DFT results

Crystal & Space group & Method & Result \\
\hline
orthorhombic Cs$_{2}$Cu$_{2}$Cl$_{2}$IBr & Amm2 & BEEF-vdW & electron effective mass 0.34 electron masses \\
tetragonal NbPt & P4/nmm & HSE06 & volume 16.3 Å³ per atom \\